With r2SCAN, we obtain for CaY2Au3 in P4/mmm a ħω_p of 5.27 eV, an rms electron group velocity at E_F of 6.51 ×10⁵ m/s, an electrical resistivity times electron MFP of 12.6 ×10⁻¹⁶ Ω m², a minimum unscreened plasma frequency of 4.60 eV, a Drude plasma energy (maximum over directions) of 5.58 eV and a ρλ product along the best axis of 11.3 ×10⁻¹⁶ Ω m².
With r2SCAN, we obtain for SnTbGe in Cmcm a ħω_p of 5.20 eV, an rms electron group velocity at E_F of 7.85 ×10⁵ m/s, an electrical resistivity times electron MFP of 15.5 ×10⁻¹⁶ Ω m², a minimum unscreened plasma frequency of 3.21 eV, a Drude plasma energy (maximum over directions) of 6.51 eV and a ρλ product along the best axis of 10.4 ×10⁻¹⁶ Ω m².
With r2SCAN, we obtain for Sn₂Co₄ScGe₄ in I4̄2m a ħω_p of 2.58 eV, an rms electron group velocity at E_F of 3.06 ×10⁵ m/s, an electrical resistivity times electron MFP of 24.4 ×10⁻¹⁶ Ω m², a minimum unscreened plasma frequency of 2.12 eV, a Drude plasma energy (maximum over directions) of 2.77 eV and a ρλ product along the best axis of 21.4 ×10⁻¹⁶ Ω m².
With r2SCAN, we obtain for ZnNiGe in F4̄3m a ħω_p of 8.16 eV, an rms electron group velocity at E_F of 9.46 ×10⁵ m/s and an electrical resistivity times electron MFP of 7.04 ×10⁻¹⁶ Ω m².
Calculations on Sn₃CuRh₄La₂ in P4̄m2 with r2SCAN yield a ħω_p of 3.40 eV, an rms electron group velocity at E_F of 4.29 ×10⁵ m/s, an electrical resistivity times electron MFP of 19.1 ×10⁻¹⁶ Ω m², a minimum unscreened plasma frequency of 2.45 eV, a Drude plasma energy (maximum over directions) of 3.78 eV and a ρλ product along the best axis of 15.4 ×10⁻¹⁶ Ω m².
With r2SCAN, we obtain for CuPt₅W₄ in P4/mmm a ħω_p of 5.34 eV, an rms electron group velocity at E_F of 5.46 ×10⁵ m/s, an electrical resistivity times electron MFP of 10.7 ×10⁻¹⁶ Ω m², a minimum unscreened plasma frequency of 3.67 eV, a Drude plasma energy (maximum over directions) of 6.00 eV and a ρλ product along the best axis of 8.45 ×10⁻¹⁶ Ω m².
Calculations on Ru₂CaB₆ in Immm with r2SCAN yield a ħω_p of 3.41 eV, an rms electron group velocity at E_F of 3.31 ×10⁵ m/s, an electrical resistivity times electron MFP of 15.9 ×10⁻¹⁶ Ω m², a minimum unscreened plasma frequency of 2.95 eV, a Drude plasma energy (maximum over directions) of 3.70 eV and a ρλ product along the best axis of 12.9 ×10⁻¹⁶ Ω m².
With r2SCAN, we obtain for Pd8GeBi2 in C2/m a ħω_p of 3.91 eV, an rms electron group velocity at E_F of 5.38 ×10⁵ m/s, an electrical resistivity times electron MFP of 18.4 ×10⁻¹⁶ Ω m², a minimum unscreened plasma frequency of 3.31 eV, a Drude plasma energy (maximum over directions) of 4.44 eV and a ρλ product along the best axis of 14.8 ×10⁻¹⁶ Ω m².
Calculations on La4Zn5Ge6 in Cmc21 with r2SCAN yield a ħω_p of 1.13 eV, an rms electron group velocity at E_F of 3.47 ×10⁵ m/s, an electrical resistivity times electron MFP of 144 ×10⁻¹⁶ Ω m², a minimum unscreened plasma frequency of 0.84 eV, a Drude plasma energy (maximum over directions) of 1.47 eV and a ρλ product along the best axis of 92.8 ×10⁻¹⁶ Ω m².
With r2SCAN, we obtain for GaLaGe₂ in P3̄m1 a ħω_p of 3.70 eV, an rms electron group velocity at E_F of 4.59 ×10⁵ m/s, an electrical resistivity times electron MFP of 19.8 ×10⁻¹⁶ Ω m², a minimum unscreened plasma frequency of 1.92 eV, a Drude plasma energy (maximum over directions) of 4.32 eV and a ρλ product along the best axis of 15.0 ×10⁻¹⁶ Ω m².
With r2SCAN, we obtain for ZnAu₂La₂ in P4/mbm a ħω_p of 3.87 eV, an rms electron group velocity at E_F of 4.28 ×10⁵ m/s, an electrical resistivity times electron MFP of 15.0 ×10⁻¹⁶ Ω m², a minimum unscreened plasma frequency of 3.75 eV, a Drude plasma energy (maximum over directions) of 4.09 eV and a ρλ product along the best axis of 13.3 ×10⁻¹⁶ Ω m².
Calculations on Ca2MgSnN in P4/mmm with r2SCAN yield a ħω_p of 3.35 eV, an rms electron group velocity at E_F of 5.24 ×10⁵ m/s, an electrical resistivity times electron MFP of 25.1 ×10⁻¹⁶ Ω m², a minimum unscreened plasma frequency of 2.25 eV, a Drude plasma energy (maximum over directions) of 4.85 eV and a ρλ product along the best axis of 13.3 ×10⁻¹⁶ Ω m².
Calculations on Al₆Tc in Cmcm with r2SCAN yield a ħω_p of 3.27 eV, an rms electron group velocity at E_F of 5.46 ×10⁵ m/s, an electrical resistivity times electron MFP of 27.5 ×10⁻¹⁶ Ω m², a minimum unscreened plasma frequency of 2.48 eV, a Drude plasma energy (maximum over directions) of 3.72 eV and a ρλ product along the best axis of 22.4 ×10⁻¹⁶ Ω m².
Calculations on VW2Ru9 in P4/mmm with r2SCAN yield a ħω_p of 7.05 eV, an rms electron group velocity at E_F of 5.45 ×10⁵ m/s, an electrical resistivity times electron MFP of 5.98 ×10⁻¹⁶ Ω m², a minimum unscreened plasma frequency of 6.56 eV, a Drude plasma energy (maximum over directions) of 7.28 eV and a ρλ product along the best axis of 5.53 ×10⁻¹⁶ Ω m².
Calculations on Sc5Mg4Ti in P4/mmm with r2SCAN yield a ħω_p of 3.03 eV, an rms electron group velocity at E_F of 3.26 ×10⁵ m/s, an electrical resistivity times electron MFP of 19.1 ×10⁻¹⁶ Ω m², a minimum unscreened plasma frequency of 1.24 eV, a Drude plasma energy (maximum over directions) of 3.61 eV and a ρλ product along the best axis of 13.6 ×10⁻¹⁶ Ω m².
Calculations on Zn₅Cu₃La₂ in P4̄m2 with r2SCAN yield a ħω_p of 4.11 eV, an rms electron group velocity at E_F of 4.03 ×10⁵ m/s, an electrical resistivity times electron MFP of 13.0 ×10⁻¹⁶ Ω m², a minimum unscreened plasma frequency of 3.14 eV, a Drude plasma energy (maximum over directions) of 4.52 eV and a ρλ product along the best axis of 10.5 ×10⁻¹⁶ Ω m².
Calculations on Sn₃Ag₂Se₆ in C2/m with r2SCAN yield a ħω_p of 3.51 eV, an rms electron group velocity at E_F of 6.71 ×10⁵ m/s, an electrical resistivity times electron MFP of 28.3 ×10⁻¹⁶ Ω m², a minimum unscreened plasma frequency of 3.11 eV, a Drude plasma energy (maximum over directions) of 3.95 eV and a ρλ product along the best axis of 22.8 ×10⁻¹⁶ Ω m².
With r2SCAN, we obtain for HoRu2Ge2 in I4/mmm a ħω_p of 4.40 eV, an rms electron group velocity at E_F of 5.63 ×10⁵ m/s, an electrical resistivity times electron MFP of 15.0 ×10⁻¹⁶ Ω m², a minimum unscreened plasma frequency of 3.83 eV, a Drude plasma energy (maximum over directions) of 5.37 eV and a ρλ product along the best axis of 10.5 ×10⁻¹⁶ Ω m².
With r2SCAN, we obtain for Cu₂MgCa₂ in Immm a ħω_p of 5.29 eV, an rms electron group velocity at E_F of 6.32 ×10⁵ m/s, an electrical resistivity times electron MFP of 12.0 ×10⁻¹⁶ Ω m², a minimum unscreened plasma frequency of 4.68 eV, a Drude plasma energy (maximum over directions) of 5.57 eV and a ρλ product along the best axis of 10.8 ×10⁻¹⁶ Ω m².
Calculations on BaAu11Zn in C2/m with r2SCAN yield a ħω_p of 4.91 eV, an rms electron group velocity at E_F of 7.97 ×10⁵ m/s, an electrical resistivity times electron MFP of 17.1 ×10⁻¹⁶ Ω m², a minimum unscreened plasma frequency of 4.47 eV, a Drude plasma energy (maximum over directions) of 5.23 eV and a ρλ product along the best axis of 15.4 ×10⁻¹⁶ Ω m².
Calculations on AuLa₄ in I4/m with r2SCAN yield a ħω_p of 2.90 eV, an rms electron group velocity at E_F of 3.16 ×10⁵ m/s, an electrical resistivity times electron MFP of 20.0 ×10⁻¹⁶ Ω m², a minimum unscreened plasma frequency of 2.86 eV, a Drude plasma energy (maximum over directions) of 2.96 eV and a ρλ product along the best axis of 18.8 ×10⁻¹⁶ Ω m².
Calculations on Rh₃Si₄ in Pnma with r2SCAN yield a ħω_p of 3.24 eV, an rms electron group velocity at E_F of 6.98 ×10⁵ m/s, an electrical resistivity times electron MFP of 33.2 ×10⁻¹⁶ Ω m², a minimum unscreened plasma frequency of 1.87 eV, a Drude plasma energy (maximum over directions) of 4.41 eV and a ρλ product along the best axis of 17.8 ×10⁻¹⁶ Ω m².
With r2SCAN, we obtain for Pd6ZnSi in I4/mmm a ħω_p of 5.62 eV, an rms electron group velocity at E_F of 6.09 ×10⁵ m/s, an electrical resistivity times electron MFP of 10.4 ×10⁻¹⁶ Ω m², a minimum unscreened plasma frequency of 5.56 eV, a Drude plasma energy (maximum over directions) of 5.65 eV and a ρλ product along the best axis of 9.67 ×10⁻¹⁶ Ω m².
Calculations on In₂RhHf₆ in P6̄2m with r2SCAN yield a ħω_p of 3.45 eV, an rms electron group velocity at E_F of 3.18 ×10⁵ m/s, an electrical resistivity times electron MFP of 14.6 ×10⁻¹⁶ Ω m², a minimum unscreened plasma frequency of 1.94 eV, a Drude plasma energy (maximum over directions) of 5.31 eV and a ρλ product along the best axis of 7.03 ×10⁻¹⁶ Ω m².